According to ωB97X-D3(BJ) (ωB97X-V for some structures), the gas-phase oxidative addition RuCl4 + N2H4 → Ru(NH2)2Cl4 (remark: a ground state's spin is unsure; spin-contaminated) has a transition-state entropy at 298 K and 1 bar (relative to the separated reactants, singlet path, step 1 of 2) of -165.2 J/(mol K) and a zero-point contribution to the transition-state enthalpy (relative to the separated reactants, singlet path, step 1 of 2) of 8.7 kJ/mol.
According to r²SCAN, interstitial H in amorphous In-Sb oxide (In:Sb = 5:1) (12 sampled sites that can trap electrons, Fermi level at the conduction band minimum) (remark: a learned potential made the glass; not checked against measurements) has a share of sites whose stable charge is +1 of 100 %.
At the PBEsol on r²SCAN geometries level, Mn in an interstitial position (Mn_i) in V2AlC (#194) shows a magnetic moment of Mn of 0.68 μB.
At the HISS level, a vacant N site near the interface of SiO2 on both polar faces of Al0.25Ga0.75N (0.7 Å into the Al0.25Ga0.75N from interface 2, the N face, (000-1), of Al0.25Ga0.75N against SiO2, at a site bonded to 1 Al + 2 Ga + 1 Si) (remark: one site in one model; the defect moves or rebonds away from this site; the same calculation in HSE06 missed its lab check) shows a transition level above valence band of Al0.25Ga0.75N (+1/0) of 4.11 eV and a transition level above valence band of Al0.25Ga0.75N (0/-1) of 4.42 eV.
At the CCSD(T)//ωB97X-D3(BJ) level, the gas-phase abstraction Zn(C2H5)2 + NH2 → Zn(C2H4)(C2H5) + NH3 shows a reaction enthalpy at 298 K of -56.9 kJ/mol.
According to LAK ΔSCF on r²SCAN geometries, a Ti atom (bonded to 4 N at 2.07 to 2.15 Å and 1 O at 2.14 Å; bonded to the added N; in the electrode's outer plane that the polarization points towards) at interstitial N (1.4 Å outside the electrode's outer plane that the polarization points towards) in a stack of TiN(111)/orthorhombic Hf0.5Zr0.5O2/TiN(111) stack (remark: atoms' shifts narrowly missed their lab check; one small model of the interface; the stack's own moments are left out) has a core-level Ti 2p3/2 binding energy (from the Fermi level, calibrated to one measured line) of 454.68 eV and a core-level Ti 2p binding-energy shift (relative to the mean line inside the electrode without the defect) of -0.30 eV.
At the ωB97M-V//ωB97X-D3(BJ) (ωB97X-V for some structures) level, the exchange reaction W(CH3)6(g) + AlH3(g) → WH(CH3)5(g) + AlH2(CH3)(g) shows a Eckart tunneling factor at the highest transition state (100 °C) of 1, a Eckart tunneling factor at the highest transition state (200 °C) of 1, a Eckart tunneling factor at the highest transition state (300 °C) of 1 and a Eckart tunneling factor at the highest transition state (400 °C) of 1.
According to PBEsol on HSE06 geometries, the vacancy–Cl complex (Vac_O–Cl_O) in monoclinic ZrO2 (#14) (charge 0, spin 1/2, on the O site with 3 Zr at a mean 2.09 Å and the O site with 3 Zr at a mean 2.09 Å, about C1 symmetry, nucleus: Zr with 6 O at 2.03 to 2.32 Å and 1 Cl at 2.47 Å, 4.59 Å from the atom with the most spin) (remark: hardly checked against measurements for such a metal; much of the isotropic part may be the PAW potential's error; the isotropic part is numerically unsure by about 3 MHz; the orbital term is left out, and may be large; the isotropic part lacks core polarization) has an isotropic ⁹¹Zr hyperfine coupling a of -5.54 MHz.